near-interface V_Si at SiO2/relaxed Si0.25Ge0.75(001), at a depth of 2.4 Å in the Si0.25Ge0.75 from interface 1, with 2 Ge + 2 Si as nearest neighbors by hybrid DFT (HSE06) (remark: one site in one model; includes a wider rearrangement of the stack; this method missed its lab check) -> 0/-1 CTL relative to the Si0.25Ge0.75 VBM 0.27 eV, (0/-1) charge transition level below the CBM of Si0.25Ge0.75 0.56 eV, (0/-1) charge transition level above the VBM of amorphous SiO2 4.63 eV, trap level (0/-1) below E_C of a-SiO2 2.85 eV